{"compound": "Ga-doped 4H-SiC (P6₃mc, 1.0×10²¹ cm⁻³, 2.08% of Si sites substituted)", "system": "uncharged dopants in a regular array, each on a hexagonal site next to 4 carbon atoms, r2SCAN lattice as before doping, 3m symmetry at the dopant, SOC ignored", "method": "HSE06 on r2SCAN geometries", "remark": "this method missed its lab check; another form is close in energy, and other methods may prefer it", "calculated doping-induced band gap change between the host-like band edges [eV]": -0.068}
{"compound": "ordered Hf0.5Zr0.5O2", "space_group": "P21", "system": "substitutional Ta impurity at the Zr site (Ta_Zr), chemically ordered alloy", "method": "r2SCAN meta-GGA", "remark": "the spin is unsure", "number of unpaired electrons (q = +1)": 0.0, "number of unpaired electrons (q = 0)": 1, "number of unpaired electrons (q = -1)": 2, "Ta local moment for q = 0 (PAW sphere) [μ_B]": 0.66, "Ta local moment for q = -1 (PAW sphere) [μ_B]": 1.16}
{"compound": "amorphous SiO2 surface with an OH density of 4.1 nm⁻²", "system": "reaction Ru(tmm)(CO)3 → Ru(tmm)(CO)2* + CO (Ru(tmm)(CO)3 = tricarbonyl(trimethylenemethane)ruthenium) at a full inhibitor layer of trimethoxy(phenyl)silane (bound by SiPh(OMe)3 + H* → SiC8H11O2* + CH4O; 2.1 per nm²), less one molecule per cell,, 10 Pa gas pressure, 1.45 nm² cell", "method": "transition-state theory on rev-vdW-DF2//r2SCAN+rVV10", "remark": "not checked against measurements; an unconfirmed saddle; one patch of a glass that a learned potential made; the reference layer relaxed to a lower form; the slab has a lower form; with estimated vibrations", "common logarithm of the forward reaction rate coefficient (per second, from the adsorbed state) at 250 °C": -4.7}
{"compound": "ZrO2 with the monoclinic P21/c structure, Gd acceptors on 6.25% of the cation sublattice, O-site vacancies (1.56%) providing charge compensation", "system": "stress-free, Zr30Gd2O63 SQS supercell, one configuration", "method": "DFT (PBEsol)", "mean static k value at fixed strain": 20.3, "minimum principal value of the static relative permittivity tensor at fixed strain": 17.1, "intermediate principal value of the clamped static dielectric tensor": 20.9, "maximum principal value of the clamped static dielectric tensor (constant strain)": 22.9}
{"compound": "O at the asymmetric 31° grain boundary (-5 -3 4)/(-3 2 1) in θ-CuAl2", "system": "putative ground state, 3.63 solutes/nm²", "method": "r2SCAN meta-GGA", "remark": "the solute changed the boundary's structure", "min. O-Al interatomic distance, d_min [Å]": 1.77, "mean Voronoi cell volume of solute O [Å3]": 12.1}
{"compound": "bare Pt(111)", "system": "tricarbonyl(trimethylenemethane)ruthenium adsorbed on a full inhibitor layer of trimethoxy(propyl)silane (bound by Si(nPr)(OMe)3 → SiC6H15O3* + ½ H2; 1.8 per nm²), less one molecule per cell,, 1.67 nm² cell", "method": "optB88-vdW//r2SCAN+rVV10", "remark": "not checked against measurements", "molecular E_ads, negative for exothermic adsorption [eV]": -3.29}
{"compound": "rearranged form of fluorinated monoclinic HfO2(-111), with F, after replacing 0.8 O per nm² by 2 F each", "system": "reaction O(surface) + 2 HF(g) → 2 F(surface) + H2O(g), 1.31 nm² cell", "method": "rev-vdW-DF2//r2SCAN+rVV10", "remark": "not checked against measurements; a rebuilt layer, which a real surface needn't reach", "mean reaction energy between zero coverage and this coverage [eV]": -1.12}
{"compound": "Ni_6 cluster on 1L-MoSe2", "system": "lowest total energy among the structures sampled, no cluster-surface reaction", "method": "DFT (PBEsol)", "remark": "the same calculation in r2SCAN+rVV10 missed its lab check", "binding energy per atom relative to isolated adatoms (positive = bound) [eV]": 0.08, "energy per atom relative to the bulk metal [eV]": 1.79, "cluster binding energy per atom with respect to atoms in vacuum (> 0 if bound) [eV]": 3.67}
{"compound": "a-InGaZnO4 cooled at a rate of 270 × 10¹² K/s", "system": "O atom (neighbours Ga at 1.85 Å (which has 4 O), Ga at 1.96 Å (4 O), Zn at 2.00 Å (4 O); 2.29 Å from the defect) at an O vacancy (charge +2; the missing O was bonded to 1 In, 1 Ga and 1 Zn; nearest metals In at 1.9 Å, Zn at 2.0 Å, Ga at 2.5 Å, Ga at 3.1 Å and Ga at 3.3 Å), 1 eV smearing, energy calibration from the experimental ZnO peak position", "method": "r2SCAN with a full core hole", "remark": "not checked against measurements; a learned potential made the glass", "X-ray absorption cross-section σ at O K-edge peak 1 of 5 [Mb]": 1.39, "peak absorption cross section at the oxygen K edge (2nd peak out of 5) [Mb]": 0.81, "oxygen K-edge X-ray absorption cross section at peak 3 of 5 [Mb]": 0.47, "oxygen K-edge X-ray absorption cross section at peak 4 of 5 [Mb]": 0.40, "oxygen K-edge X-ray absorption cross section at peak 5 of 5 [Mb]": 0.45}
{"compound": "gaseous GaMe2(CH2Ph)", "method": "PBE0-D3(BJ)", "permanent dipole moment [D]": 0.73, "orbital energy of the HOMO [eV]": -6.24, "calculated E_gap (HOMO-LUMO) [eV]": 5.43, "zero-point energy (ZPE) [kJ/mol]": 497.3, "standard absolute molar entropy, 298 K [J/(mol K)]": 464, "harmonic wavenumber of the strongest infrared band [cm-1]": 774}
{"compound": "wurtzite GaN", "space_group": "P63mc", "system": "As on N's site, charge +1, 1 unpaired electron, no free-carrier scattering, 1e20 defects/cm³", "method": "r2SCAN + T-matrix and Boltzmann transport", "remark": "this method missed its lab check on dopants that give free carriers; the defect's scattering is probably a little low; leaves out scattering by the defect's spin or reorientation; rough, as its electronic state depends on the k-points; sensitive to a small gap between the defect's levels", "average phonon-defect scattering rate at 1 THz due to force-constant changes only [ns⁻¹]": 0.30, "average phonon-defect scattering rate at 1.5 THz due to force-constant changes only [ns⁻¹]": 1.6, "average phonon-defect scattering rate at 2 THz due to force-constant changes only [ns⁻¹]": 5.9, "average phonon-defect scattering rate at 3 THz due to force-constant changes only [ns⁻¹]": 44, "average phonon-defect scattering rate at 4 THz due to force-constant changes only [ns⁻¹]": 130, "average phonon-defect scattering rate at 6 THz due to force-constant changes only [ns⁻¹]": 71}
{"compound": "gas-phase reaction Pb(OtBu)4 → Pb(OH)(OtBu)3 + Me2C=CH2", "method": "transition-state theory on r2SCAN-D4//ωB97M-V", "remark": "not checked against measurements", "log10 of the high-pressure-limit rate constant in s⁻¹ at 200 °C": -8.7, "log10 of the high-pressure-limit rate constant in s⁻¹ at 300 °C": -4.6, "log10 of the high-pressure-limit rate constant in s⁻¹ at 400 °C": -1.7}